Crystal; Space group; Method; Result
Rb2KYF6; P21/c; DFT (r2SCAN); "field gradient Vzz (Rb) -2.59 ×10²¹ V/m²; field gradient's asymmetry (Rb) 0.31; quadrupole coupling size (Rb) 8.36 MHz; highest NQR line (Rb) 4.25 MHz; field gradient Vzz (K) -0.61 ×10²¹ V/m²; field gradient's asymmetry (K) 0.56"
ZnSrOSe; Pnma; DFT (r2SCAN); "field gradient Vzz (Se) -11.6 ×10²¹ V/m²; field gradient's asymmetry (Se) 0.69"
Rb2NbI6O18; R-3; DFT (r2SCAN); "field gradient Vzz (Rb) 2.77 ×10²¹ V/m²; field gradient's asymmetry (Rb) 0.05; quadrupole coupling size (Rb) 8.93 MHz; highest NQR line (Rb) 4.47 MHz; field gradient Vzz (Nb) -11.2 ×10²¹ V/m²; field gradient's asymmetry (Nb) 0.70"
Au7Cu3Pd; P3m1; DFT (r2SCAN); "field gradient Vzz (Cu) -3.11 ×10²¹ V/m²; field gradient's asymmetry (Cu) 0.41; quadrupole coupling size (Cu) 16.6 MHz; highest NQR line (Cu) 8.51 MHz"
Y4N2S3; Pnnm; DFT (r2SCAN); "field gradient Vzz (N) 1.16 ×10²¹ V/m²; field gradient's asymmetry (N) 0.38; quadrupole coupling size (N) 0.573 MHz; highest NQR line (N) 0.485 MHz"
Pd2AgLiF6; R3; DFT (r2SCAN); "field gradient Vzz (Li) 0.071 ×10²¹ V/m²; field gradient's asymmetry (Li) 0.00; quadrupole coupling size (Li) 0.069 MHz; highest NQR line (Li) 0.034 MHz; field gradient Vzz (Ag) 6.63 ×10²¹ V/m²; field gradient's asymmetry (Ag) 0.00"
Ag2RhSc8; C2/m; DFT (r2SCAN); "field gradient Vzz (Rh) -8.06 ×10²¹ V/m²; field gradient's asymmetry (Rh) 0.12; field gradient Vzz (Ag) -8.36 ×10²¹ V/m²; field gradient's asymmetry (Ag) 0.38"
Ga8PtZr2; P4/mmm; DFT (r2SCAN); "field gradient Vzz (Zr) -1.75 ×10²¹ V/m²; field gradient's asymmetry (Zr) 0.00; quadrupole coupling size (Zr) 7.44 MHz; highest NQR line (Zr) 2.23 MHz"
TlGdCu2F8; I422; r2SCAN+U; "field gradient Vzz (Tl) 7.73 ×10²¹ V/m²; field gradient's asymmetry (Tl) 0.00; field gradient Vzz (Gd) 6.23 ×10²¹ V/m²; field gradient's asymmetry (Gd) 0.00; quadrupole coupling size (Gd) 191 MHz; highest NQR line (Gd) 95.7 MHz"
BaRhPdSn2; P4/nmm; DFT (r2SCAN); "field gradient Vzz (Ba) -0.73 ×10²¹ V/m²; field gradient's asymmetry (Ba) 0.00; quadrupole coupling size (Ba) 4.17 MHz; highest NQR line (Ba) 2.09 MHz; field gradient Vzz (Rh) -0.52 ×10²¹ V/m²; field gradient's asymmetry (Rh) 0.00"
NaSeO2; P2/c; r2SCAN+rVV10; "field gradient Vzz (Na) -1.15 ×10²¹ V/m²; field gradient's asymmetry (Na) 0.66; quadrupole coupling size (Na) 2.89 MHz; highest NQR line (Na) 1.54 MHz; field gradient Vzz (Se) -25.6 ×10²¹ V/m²; field gradient's asymmetry (Se) 0.93"
ZnCuTiZr; Pma2; DFT (r2SCAN); "field gradient Vzz (Zr) -2.02 ×10²¹ V/m²; field gradient's asymmetry (Zr) 0.31; quadrupole coupling size (Zr) 8.60 MHz; highest NQR line (Zr) 2.53 MHz; field gradient Vzz (Ti) 1.37 ×10²¹ V/m²; field gradient's asymmetry (Ti) 0.03"
C3H12F3N; Pnma; r2SCAN+rVV10; "field gradient Vzz (N) -2.82 ×10²¹ V/m²; field gradient's asymmetry (N) 0.06; quadrupole coupling size (N) 1.39 MHz; highest NQR line (N) 1.07 MHz"
Ce2LiRb3Se6; C2/m; r2SCAN+rVV10; "field gradient Vzz (Li) 0.028 ×10²¹ V/m²; field gradient's asymmetry (Li) 0.37; quadrupole coupling size (Li) 0.027 MHz; highest NQR line (Li) 0.014 MHz; field gradient Vzz (Ce) 4.98 ×10²¹ V/m²; field gradient's asymmetry (Ce) 0.08"
Mn8Ta3Ti; P3m1; DFT (r2SCAN); "field gradient Vzz (Ti) -1.37 ×10²¹ V/m²; field gradient's asymmetry (Ti) 0.48; quadrupole coupling size (Ti) 8.16 MHz; highest NQR line (Ti) 1.71 MHz"
TiTeSe4; C2/m; r2SCAN+rVV10; "field gradient Vzz (Ti) -0.86 ×10²¹ V/m²; field gradient's asymmetry (Ti) 0.81; quadrupole coupling size (Ti) 5.13 MHz; highest NQR line (Ti) 1.02 MHz; field gradient Vzz (Te) 7.26 ×10²¹ V/m²; field gradient's asymmetry (Te) 0.08"